Calculated properties

r2SCAN+rVV10 on rev-vdW-DF2 geometries run on bare α-Al2O3(0001), ordered monolayer of the carboxylic acid C7H6O2 (R-COOH → RCOO* + H*, R = phenyl, H* on a surface anion), 2.56 molecules per nm², 1 per cell (remark: not checked against measurements) finished: average reaction energy per adsorbate (uncoated surface and gas as reference, negative = favourable) = -2.73 eV
optB88-vdW on rev-vdW-DF2 geometries run on bare Cu(100) surface, ordered monolayer of the carboxylic acid C9H18O2 (R-COOH → RCOO* + ½ H2, R = octyl), 4.51 molecules per nm², 2 per cell (remark: not checked against measurements) finished: average reaction energy per adsorbate (uncoated surface and gas as reference, negative = favourable) = -1.91 eV
r2SCAN+rVV10 on rev-vdW-DF2 geometries run on unmodified HfO2(-111) in the monoclinic phase, ordered monolayer of the thiol C6H5F9S (R-SH → RS* + H*, R = 1H,1H,2H,2H-perfluorohexyl, H* on a surface anion), 3.44 molecules per nm², 3 per cell (remark: not checked against measurements; protons moved, so the layer isn't quite the equation's product) finished: average reaction energy per adsorbate (uncoated surface and gas as reference, negative = favourable) = -2.01 eV
BEEF-vdW on rev-vdW-DF2 geometries run on bare W(110), ordered monolayer of the thiol C4H10S (R-SH → RS* + ½ H2, R = butyl), 3.54 molecules per nm², 1 per cell (remark: not checked against measurements) finished: average reaction energy per adsorbate (uncoated surface and gas as reference, negative = favourable) = -2.32 eV, work function of the unfunctionalized surface = 5.05 eV
optB88-vdW on rev-vdW-DF2 geometries run on bare Mo(110), ordered monolayer of the thiol C6H5F9S (R-SH → RS* + ½ H2, R = 1H,1H,2H,2H-perfluorohexyl), 3.58 molecules per nm², 1 per cell (remark: not checked against measurements) finished: average reaction energy per adsorbate (uncoated surface and gas as reference, negative = favourable) = -3.02 eV